| Formula | Case | Method | Remark | Minimum As–Mo bond distance to the substrate [Å] | Distance from As to the farthest surface Mo atom bonded to it [Å] | Height above the topmost non-hydrogen atom of the adsorbate-free surface [Å] |
|---|---|---|---|---|---|---|
| bare Mo(110) | As atom (bonded to 4 Mo of the surface) of reacted AsH3 (split into As (on Mo) and 3 × H (on Mo)), coverage 0.89 per nm² | r2SCAN+rVV10 | other products may be lower | 2.49 | 2.86 | 1.9 |